Computed values

compound  space group  case  method  remark  result  experiment
Hg4S3Se  P3m1  -  PBEsol  -  density 7.744 g cm⁻³; mean nearest-neighbor separation 2.557 Å; lattice constant a 4.198 Å; lattice parameter c 13.74 Å; mean distance d_avg of the 4 nearest atoms from the Hg site 2.573 Å  -
C15 MgZn2  -  relaxed from the R32 structure  PET-OMAD-S (machine-learned potential)  -  structural energy difference relative to the P63/mmc form 10.24 meV atom⁻¹  -
TaCr4C5  R-3m  collinear AFM, moments changing sign from one (11-20) plane to the next  PBE  -  total magnetic moment per atom 0.00 Bohr magnetons per atom  -
cubic ZrO2  -  under 4 GPa  PET-OMAD-S (machine-learned potential)  without LO-TO splitting  highest Γ-point phonon frequency 575 cm-1  ZrO2 (monoclinic, P21/c) at ambient pressure: highest zone-centre phonon 757 cm⁻¹ (highest Raman-active mode, Raman spectroscopy)
GaB3N2P2  Pmm2  -  optB86b-vdW  -  direction-averaged hole mass mh (harmonic mean) 0.424 m₀  -
HfTiS4  P-4m2  under 16 GPa  revPBE  -  calculated lowest direct bandgap 0.346 eV  -
Ni3Ag3Al2  Pmm2  -  r2SCAN  -  N(E) within ~0.2 eV of EF 0.504 states/eV per atom  -
Sr3MnAlO6  C2/c  -  r2SCAN  -  total magnetic moment per atom 0.36 Bohr magnetons per atom  -